compound & symmetry & case & theory & remark & result \\
\hline
ZnAuSb & P6₃mc, no. 186 & +3% (0001) biaxial strain & PBEsol & - & density of states N(E) averaged over approximately E_F ± 0.2 eV 0.317 states/eV per atom; avg. in-plane stress (+ = tension) 1.184 GPa \\
ordered CsLaTe₀.₅Se₁.₅ & P3m1, no. 156 & +2% (112̄0) biaxial strain & r2SCAN & - & calculated E_g 1.96 eV \\
MnRuIrGa & R3m, no. 160 & - & PBEsol & - & total magnetic moment per atom 0.00 μB per atom \\
Pd₂Te₃ & R3̄m, no. 166 & - & HSE06 & - & density of states N(E) averaged over approximately E_F ± 0.2 eV 0.294 states/eV per atom \\
VGe2 & P6222 & - & PBEsol+DMFT & - & largest long-lived d-shell local moment in the paramagnetic state 0.308 Bohr magnetons; highest instantaneous on-site magnetic moment of the d electrons 1.909 Bohr magnetons; mass enhancement m*/m 1.302 \\
YSbS & Pmmn, no. 59 & cell parameters taken from YAsS & PET-OMAD-S (machine-learned potential) & - & K_0 136 GPa \\
Nb₁₁Ru & Immm, no. 71 & +1.5% uniaxial strain parallel to [010] & r2SCAN & - & density of states N(E) averaged over approximately E_F ± 0.4 eV 1.083 states/eV per atom; E_strain 2.482 meV per atom; uniaxial stress σ (positive in tension) 3.093 GPa \\
CrVNbN₃ & I4mm, no. 107 & - & PBEsol & doubtful & total magnetic moment per atom 0.24 μB per atom \\
HgBe2Te3 & Imm2 & - & PET-OMAD-S (machine-learned potential) & - & formation energy from the elements -0.26 eV atom⁻¹ \\
ZrRhGa & P6̄m2, no. 187 & - & r2SCAN+SOC & - & density of states N(E) averaged over approximately E_F ± 0.2 eV 0.629 states/eV per atom; Fermi-surface average of v_F 4.758 10⁵ m/s; E − E(P6̄2m) 103.2 meV per atom \\
Y5ScNi2Zn4 & C2/m & - & AM05 & - & density of states N(E) averaged over approximately E_F ± 0.4 eV 0.736 states/eV per atom \\
MnAlSi & P4/nmm, no. 129 & - & PBEsol & without LO-TO splitting & highest-frequency Γ mode without LO–TO splitting 404 cm⁻¹ \\
NpAsSe & P4/nmm, no. 129 & - & r2SCAN & - & total magnetic moment per atom 1.25 μB per atom \\
Mg₂Zn₄S₅Te & P3, no. 143 & - & r2SCAN & - & formation energy from the elements -1.11 eV atom⁻¹ \\
Mg₃BN₃ & P4/mmm, no. 123 & - & r2SCAN & - & lowest q = 0 optical phonon frequency ν_opt (minus sign if imaginary) 152.9 cm⁻¹ \\
MnNi₅In₄ & P4/mmm, no. 123 & - & PBEsol & - & cell volume per atom 14.3 Å3/atom \\